With r2SCAN, we obtain for Ca3 F2 O12 Ta4 in R$\bar{3}$m a K$_0$ of 144 GPa.
Calculations on lithium strontium rhenium nitride (LiSr$_2$ReN$_4$) in P2$_1$/m with r2SCAN yield a K$_0$ of 83 GPa.
With r2SCAN+rVV10, we obtain for Sm$_3$Au$_3$Bi$_4$ intermetallic in I$\bar{4}$3d a K$_0$ of 80 GPa.
With r2SCAN, we obtain for Cu6Zn3Sn3Se4S8 in Cm a K$_0$ of 73 GPa.
With r2SCAN, we obtain for Zr$_2$PdCu intermetallic in Amm2 a K$_0$ of 136 GPa.
Calculations on Cl1 H1 O1 Pb1 in Pnma with r2SCAN yield a K$_0$ of 33 GPa.
Calculations on Sr3SbBO3 in P63/mmc with r2SCAN yield a K$_0$ of 57 GPa.
Calculations on PrAg2Ge2 in I4/mmm, no. 139 with r2SCAN yield a K$_0$ of 90 GPa.